crystal & system & theory & remark & O 1s ⟨ΔE$_b$⟩ over 32 sites (zero at the mean O binding energy of the film without defects) [eV] & ΔBE(O 1s) relative to the O mean in the defect-free film (min of 32 sites) [eV] & shift in O 1s core-electron binding energy (ΔCEBE) from the O average of the film without defects, maximum of 32 sites [eV] & 1-standard-deviation spread of the O 1s XPS chemical shift over 32 sites [eV] & relative O 1s binding energy (O mean in the defect-free film set to zero), mean across the 3 sites with 2 Ga + 1 Zn coordination [eV] & mean O 1s core-level binding-energy shift over the 3 sites bonded to 2 In, 1 Ga and 1 Zn (relative to the O mean in the defect-free film) [eV] \\
\hline
amorphous InGaZnO4 (cooled at 270 K/ps) & O atom (of those within 4 Å) whose 1s level changes most at an O vacancy (charge 0) & r2SCAN ΔSCF & not checked against measurements; a learned potential made the glass; some sites may ionize in a larger cell; some sites aren't minima in HSE06; some sites include a lasting rearrangement of the glass & -0.06 & -1.01 & 0.68 & 0.45 & 0.18 & -0.13 \\